Calculated properties

Formula  Symmetry  Functional  Result
Ge3SnSiC3  Cm  r2SCAN  D_calc 5.622 g/cm³; average nearest-neighbor distance ⟨dNN⟩ 2.023 Å; mean bond length at the Si site for 3-fold coordination 1.925 Å; mean bond length at the Sn site for 3-fold coordination 2.226 Å
LiBaSr3B3N6  R-3m  PET-OMAD-S (machine-learned potential)  Hill shear modulus 51.18 GPa; Young's modulus (Voigt–Reuss–Hill average) 124.9 GPa; maximum zone-centre vibrational frequency of the computational cell 1661 cm^-1; Hill-averaged Poisson ratio 0.220; longitudinal sound velocity vl (polycrystalline) 5.854 km/s; transverse elastic wave velocity in the polycrystal 3.506 km/s